Computed values

formula & space group & system & theory & ΔE vs. the undeformed cell [meV/atom] & mean biaxial stress (tension positive) [GPa] \\
\hline
orthorhombic ScPb2NbO6 (scandium lead niobium oxide) & Amm2 & (001) plane strained biaxially by -1% & PET-OMAD-S (machine-learned potential) & 2.030 & -2.412 \\